Task: estimate the DFT-PBEsol result for MgZrPtAg (F-43m).
Answer: V/N 17.6 A^3/atom

Q: What does RPA@PBEsol give for Ta3VCr2Co2 (I4mm) (remark: doubtful: it includes the strain energy of another functional's geometry)?
A: The energy relative to the composition-weighted average of Ta2CrCo and V2CrCo in their P4/mmm forms is 3.624 meV atom⁻¹.